Cs4RuO4 (C2/m), (010) surface, 9.9 Å film; HSE06; ionization potential: 3.66 eV
(010)-oriented Mn<sub>2</sub>Fe<sub>3</sub>Pd surface (C2/m, no. 12), film 5.3 angstroms in thickness; r2SCAN; net moment: 2.83 μB per atom
(010)-oriented PuCoC<sub>2</sub> surface (Amm2, no. 38), film 6.7 angstroms in thickness; r2SCAN (remark: doubtful); density of states within about 0.2 eV of the Fermi level: 0.894 states/eV per atom; spin polarisation near the Fermi level: 76.03 %; largest spin moment on one atom: 5.196 μB
Sn<sub>5</sub>Te<sub>6</sub> (C2/m, no. 12), selenium incorporated on the tellurium sublattice (Se<sub>Te</sub>) (site 1 of 3), 1-in-18 replacement; PET-MAD-S 1.6 (machine-learned potential) (remark: doubtful: it includes the strain energy of another functional's geometry); substitution energy: -0.19 eV
Ir7Rh2 (P-31m); PET-MAD-S 1.6 (machine-learned potential); volume: 14.2 Å³ per atom
(101)-oriented ordered Ta<sub>2</sub>Ge<sub>0.5</sub>Si<sub>0.5</sub> surface (P4/mcc, no. 124), film 3.9 angstroms in thickness; rev-vdW-DF2; work function: 4.48 eV
InAt3 (C2/m), sheet, 2 layers; HSE06+D3; mean distance to the nearest neighbour: 3.014 Å; height between the outermost atoms: 10.75 Å; mean spacing of the layers: 7.230 Å
Fe2NiW (P4/mmm); r2SCAN; volume: 11.9 Å³ per atom
(101)-oriented Ti<sub>3</sub>Nb<sub>2</sub>Ru<sub>5</sub> surface (P4/mmm, no. 123), film 12.0 angstroms in thickness; r2SCAN+SOC (remark: doubtful: it includes the strain energy of another functional's geometry); surface energy: 2.76 J/m²
(110)-oriented CoPtSi surface (F-43m, no. 216), film 5.8 angstroms in thickness; r2SCAN; net moment: 0.38 μB per atom
Sr4Mg3Zn2 (C2/m), (110) surface, 8.5 Å film; HSE06; density of states within about 0.2 eV of the Fermi level: 0.804 states/eV per atom
SrCaZn<sub>2</sub>Si<sub>2</sub> (P-3m1, no. 164), neutral vacant strontium site (Va<sub>Sr</sub>), 24 atoms per supercell, pure elements as reference; PET-OMAD-S (machine-learned potential); defect formation energy: 3.34 eV